Computed values

InTeS [P2_1/c] by r²SCAN+rVV10 -> enthalpy of formation -0.47 eV atom⁻¹
antiperovskite Ti3TlC by r²SCAN -> crystallographic density Dx 7.83 g/cc, energy above the convex hull of competing phases 15 meV per atom, cohesive energy (E_coh) 5.28 eV atom⁻¹, DOS at the Fermi level 0.58 per eV per atom
In2Nb3S6 [R32] by r²SCAN -> theoretical bandgap 0.00 eV
KCl5 [Cm] by rev-vdW-DF2 -> volume per atom 29.8 Å³/atom
Mn3FeAl4 [I4/mmm] by r²SCAN -> G-modulus 77 GPa, Young's modulus 185 GPa
HfZr2Rh3 [Immm], (1 1 4) slab by r²SCAN -> surface formation energy 1.98 J/m²
In3CrF6 [R-3] by r²SCAN+U -> crystallographic density Dx 5.15 g/cc, energy above the convex hull of competing phases 20 meV per atom
LaZrTa3O11 [C2221] by r²SCAN -> crystallographic density Dx 7.30 g/cc, cohesive energy (E_coh) 7.44 eV atom⁻¹
ordered ZnSe0.25S0.75 [R3m], (11-20) slab by r²SCAN -> surface formation energy 0.49 J/m²
BaSe2S [P2_1] by r²SCAN+rVV10 -> bulk modulus K 39 GPa
Zn2SiSe4 [I-42m] by r²SCAN -> net spin moment 0.00 Bohr magnetons per atom
lithium magnesium nitride (LiMgN) [Pnma] by r²SCAN+rVV10 -> net spin moment 0.00 Bohr magnetons per atom